Calculated properties

Q: What does PBE0-D3(BJ)/SMD//B3LYP-D4 with no outer waters give for the aqueous half-reaction [VOCl2(OH)(H2O)2] + H⁺ + e⁻ ⇌ [VOCl2(H2O)3] (remark: the same calculation in ωB97M-V/SMD missed its lab check; the method's mean absolute error on like measurements is 0.38 V)?
A: The standard reduction potential on the SHE scale is 1.30 V.

Task: estimate the PBE0-D3(BJ)/SMD//B3LYP-D4 with no outer waters and a literature proton hydration energy result for the aqueous half-reaction [Mn(OH)2(H2O)4]⁺ + e⁻ ⇌ [Mn(OH)2(H2O)3] + H2O (remark: the same calculation in ωB97M-V/SMD missed its lab check; the method's mean absolute error on like measurements is 0.38 V).
Answer: standard reduction potential on the SHE scale 0.33 V

Q: What does r2SCAN-D4/SMD//B3LYP-D4 with 12 explicit outer waters give for the aqueous half-reaction [Mn(HO2)2(H2O2)(OH)(H2O)2] + e⁻ ⇌ [Mn(HO2)3(H2O)3]⁻ (ligand, in any protonation state: peroxide) (remark: the method's mean absolute error on like measurements is 0.30 V)?
A: The standard reduction potential on the SHE scale is -0.37 V.

Q: What does PBE0-D3(BJ)/SMD//B3LYP-D4 with no outer waters and a literature proton hydration energy give for the aqueous half-reaction [Fe(OH)2(H2O)4]⁺ + e⁻ ⇌ [Fe(OH)2(H2O)3] + H2O (remark: the same calculation in ωB97M-V/SMD missed its lab check; the method's mean absolute error on like measurements is 0.38 V)?
A: The standard reduction potential on the SHE scale is 0.21 V.